Calculated properties

* ordered CsCuCdSe0.5S1.5 (Cm, #8): vdW-DF2 (remark: doubtful: the cell and its end members may not have kept one structure) mixing enthalpy with respect to Cmme CsCuCdSe2 and Cmme CsCuCdS2 1.953 meV/atom
* Ta4Rh5, (100) slab, ~8 Å thick ({110} of the parent cubic lattice): HSE06 computed VBM–CBM gap 0.00 eV
* Ni2ZrGe2 (P4/nmm, #129), (100) face, 3.8 Å thin film: r²SCAN+rVV10 electron work function 4.57 eV
* SrV2O6 (strontium metavanadate) (C2/m, #12): AK13 mh* (harmonic average over directions) 2.009 mₑ
* ScInCrF6 (C2, #5), (100) face, 5.8 Å thin film: PBEsol+U CBM depth below vacuum 2.27 eV
* Ag2Cr2TiSe6 (P-31m, #162): HSE06 computed VBM–CBM gap 0.81 eV
* Co2NiAl3 (P3m1, #156): PBEsol (remark: without LO-TO splitting) highest phonon wavenumber at q = 0 (without LO–TO splitting) 362 cm⁻¹
* MgLaNiAl (Cmc21), (110) surface, 11.9 Å film: PBEsol electronic density of states near the Fermi level (within about 0.2 eV) 0.603 states/eV per atom